First-principles data

Task: estimate the r²SCAN+rVV10 result for a free-standing (100) film of 6 cation layers cut from polar orthorhombic (Pca21) ZrO2 (polar axis c, with 1 × (O replaced by NH) on each face per 26 Å² cell) (remark: not checked against measurements).
Answer: cation interlayer relaxation Δd_1,2 vs. bulk (counted from the surface inward, top and bottom averaged) 0.0 %, cation interlayer relaxation Δd_2,3 vs. bulk (counted from the surface inward, top and bottom averaged) 0.8 % and cation interlayer relaxation Δd_3,4 vs. bulk (counted from the surface inward, top and bottom averaged) 0.7 %

Task: estimate the r²SCAN+rVV10//rev-vdW-DF2 result for AlH(CH3)F adsorbed on Al/Rh-terminated RhAl(110) (remark: the same calculation in rev-vdW-DF2 missed its lab check).
Answer: adsorption energy E_ads (negative = bound) -3.10 eV and formation energy w.r.t. Al(s) + CH4(g) + HF(g) + H2(g) -3.27 eV